DFT results

1. tetragonal GaV₂O₆ (P4₂nm): r2SCAN+U heat of formation -2.27 eV/atom
2. tetragonal Ca₂RuAuN (P4/mmm): DFT-r2SCAN heat of formation -0.69 eV/atom